Computed values

Within hybrid DFT (HSE06), C on Si's site near the interface of nitrided SiO2 on 4H-SiC(11-20) (0.9 Å into the 4H-SiC from interface 2, at a site bonded to 1 C + 2 N + 1 O) (remark: one site in one model; this method missed its lab check) is found to have a C-13 isotropic hyperfine constant (A_iso) on the maximum-spin atom, charge state +1 of 83.8 MHz.